DFT results

Within DFT (PBEsol), Hf3GeO8 in #12 is found to have a heat of formation of -3.07 eV/atom. Within DFT (PBE), As substituting for S in InS in Pnnm (6.25% As) is found to have a lattice parameter b of 10.51 Å, a cell parameter along the c axis of 4.004 Å, an average nearest-neighbor distance at the 3-coordinate dopant site of 2.687 Å and a relative change in volume per atom of 3.349 %. Within DFT-LDA, In4Ga2Se5S in Cm is found to have a computed bandgap of 0.24 eV. Within PBE+D3, ordered BiSbS1.5Te0.75Se0.75 in #6 (remark: doubtful: the gap is so narrow that the bands may be inverted) is found to have an electron band mass of 0.20 m_e.